When a rearranged form of hydroxylated hexagonal La2O3(0001), with OH, after replacing 5.0 OH per nm² by Br (1.20 nm² cell) is calculated with rev-vdW-DF2//r2SCAN+rVV10 (remark: a rebuilt layer, which a real surface needn't reach), the shift of the vacuum level from the unmodified surface, relative to the potential deep in the slab is 2.32 eV. When an As_i center in orthorhombic Sb2Se3 in Pnma, no. 62 is calculated with HSE06 (remark: a lower state may be missing; a charge may not be stable; this method missed its lab check), the ε(-/3-) − E_v is 1.32 eV and the E_c − ε(-/3-) is 0.12 eV. When an O atom (bonded to 1 Ga and 2 Zn at 1.79 to 1.97 Å) in amorphous Ga-Zn oxide (Ga:Zn = 1:2) (defect-free, quenched sample 3) is calculated with r2SCAN (remark: such values missed their lab check; a learned potential made the glass), the ¹⁷O quadrupole coupling constant (C_Q) is 3.32 MHz and the electric field gradient asymmetry parameter is 0.57. When the band of the antisymmetric N-C stretch of CH3 bonded to N (3 modes per cell) at the reacting site after the step Ge-H* + Hf(NMe2)4 → Ge-Hf(NMe2)3* + HNMe2 on Ge(111) with each topmost Ge atom capped by a single H (cell area 1.2 nm²) is calculated with r2SCAN+rVV10 (remark: the product may have lower forms), the intensity-weighted band center in the harmonic approximation is 1173 1/cm. When the (V_O–Ga_Al) defect complex in sapphire (Al2O3) (charge +1, spin 1/2, about C1 symmetry, nucleus: Al with 5 O at 1.78 to 1.96 Å, 2.88 Å from the atom with the most spin) is calculated with HSE06 (remark: this charge is never the stable one), the e²qQ/h of ²⁷Al is 5.60 MHz, the asymmetry parameter η is 0.14, the spin density integrated over the atom's Voronoi cell is 0.078 electrons, the s-projected spin magnetization within the atom's PAW sphere is 0.002 electrons, the N_p↑ − N_p↓ in the atom's PAW sphere is 0.006 electrons and the d contribution to the site's PAW-sphere spin magnetisation is 0.005 electrons. We ran RPBE//rev-vdW-DF2 on the reaction Ni(CH2CHCH2)(Cp)* → Ni(cyclo[CCHCHCHCH])(CH2CHCH2)* + H* on Ni/Si-terminated NiSi(111) precovered with 5.2 Cl per nm² (1.16 nm² cell) (remark: the layer rearranges into a higher form than its reference, and a lower one may exist; the search may have missed a lower arrangement of the layer) and found that its E_TS − E(gas-phase reactant) is 1.99 eV. We ran RPBE//rev-vdW-DF2 on the reaction Cu(acac)* + H* → Cu* + Hacac* on Al/Cu-terminated θ-CuAl2(101) (Hacac: acetylacetone (enol), acac: acetylacetonate) (remark: the surface itself rearranges; a lower path, on which other bonds change too, may exist; an earlier saddle may be higher) and found that its transition-state energy relative to the separately adsorbed reactants is 1.42 eV. We ran CCSD(T)//ωB97X-D3(BJ) on the gas-phase dissociation InMe2(NMe3) → InMe(NMe3) + CH3 (remark: not checked against measurements) and found that its bond dissociation energy D_0 is 1.28 eV. When the reaction O-Si(SiCl3)Cl2* + tBuOH → O-Si(SiCl3)Cl(OtBu)* + HCl (co-reactant's ligand exchange; following O-H* + Si2Cl6 → O-Si(SiCl3)Cl2* + HCl; the grafted Si is bonded to one O of the surface; SiCl3 = trichlorosilyl) on low-cristobalite SiO2(101) carrying 4.9 single (Q³) SiOH groups per 100 Å² (1.63 nm² supercell) is calculated with HSE06-D3(BJ)//r2SCAN+rVV10 (remark: not checked against measurements), the reactant adsorption energy (negative if bound) is -0.86 eV, the final-state energy with the by-product desorbed, referenced to the isolated reactants is -0.28 eV, the ΔE (separated reactants → adsorbed products, before desorption) is -0.78 eV and the desorption energy E_des of the gaseous product is 0.50 eV. When Be on C's site in 4H-SiC in P63mc (4H polytype, charge -1, spin 1/2, on the quasi-cubic site of C, about Cs symmetry, nucleus: C with 4 Si at 1.88 to 1.92 Å, 3.08 Å from the atom with the most spin, mean of 2 alike) is calculated with r2SCAN on HSE06 geometries (remark: in a test radical the isotropic part was over 25% off the all-electron value), the A_iso(¹³C) is 34.6 MHz and the anisotropic ¹³C HFC A_aniso (A∥ = A_iso + 2A_aniso) is 8.78 MHz. When the aqueous cleavage of the Si-N bond of SiF3-N(CH3)SiH3 (a cluster model of SiCN) by acid hydrolysis with H3O⁺ (3 further explicit waters, etchant at 1 mol/L, an alternative to the lowest path found, associative path) is calculated with ωB97M-V/SMD//B3LYP-D4 (remark: this method missed its lab check; rough, as a constrained structure stands in for a saddle; ωB97M-V's Si-N barriers are far below those from measured etch rates), the overall free-energy barrier ΔG‡ (25 °C, largest climb from the reactants or any earlier minimum) is 64.6 kJ/mol. We ran r2SCAN on the (Sc_Al–Ga_Al) defect complex in 2H-AlN (defect charge of 0) and found that its QTAIM charge of a single N atom 1.2 Å away from the defect centre is -2.07 e, its QTAIM charge of a single N atom 2.1 Å away from the defect centre is -2.27 e, its average Bader charge of 2 N atoms 2.5 Å from the defect center is -2.21 e, its QTAIM charge of a single N atom 3.1 Å away from the defect centre is -2.27 e, its QTAIM charge of a single N atom 3.2 Å away from the defect centre is -2.27 e and its QTAIM charge of a single N atom 3.4 Å away from the defect centre is -2.22 e.